Simulation summary

HSE06-D3(BJ)//r2SCAN+rVV10 with a CCSD(T) cluster correction gives the etch step (*O)SiF3 + HCl(g) + NH3(g) → *OH + NH3(g) + SiClF3(g) (HCl breaking the last Si-O back bond, with NH3 as the proton's relay; once the site has reacted with 2 HF) on (101) surface of α-cristobalite SiO2 with a single-silanol density of 4.9 nm⁻² (1.63 nm² surface cell) (remark: r2SCAN+rVV10 missed its lab check on barriers; a higher saddle may lie on the way; a proton is already shared or passed in the adsorbed state; the saddle covers only a later part of the step) a forward barrier from the adsorbed state of 1.66 eV. rev-vdW-DF2//r2SCAN+rVV10 gives the reaction SiCl2(g) + H* → SiHCl2* (insertion in a surface bond) at a surface Ge atom on Ge(111) surface covered with adsorbed hydrogen (1.25 nm² surface cell) (remark: not checked against measurements) an Ea (relative to the adsorbed state) of 0.56 eV, a relative energy of the transition state (zero = separated reactants) of 0.08 eV and a backward reaction barrier of 1.87 eV. RPBE//r2SCAN+rVV10 gives the etch step (*N)3Si(OH) + H2O(g) + H2O(g) → (*N)2Si(OH)2 + *NH + H2O(g) (H2O breaking the Si-N back bond, with a second H2O as the proton's relay) on amorphous Si3N4 with 4.3 NH2 and 4.3 NH per nm² (at the Si that starts bonded to O at 1.65, N at 1.74, N at 1.75 and N at 1.77 Å, whose 1.75 Å bond breaks, 1.16 nm² cell) (remark: r2SCAN+rVV10 missed its lab check on barriers; a lower path may exist; its edge-sharing tetrahedra may be unusually reactive; one patch of a glass that a learned potential made; one site of one small amorphous model; the surface is metastable, as it has a lower form) a forward barrier from the adsorbed state of 3.04 eV, a transition state energy ETS referenced to the free reactants of 2.69 eV and a reverse barrier from the adsorbed products of 2.77 eV.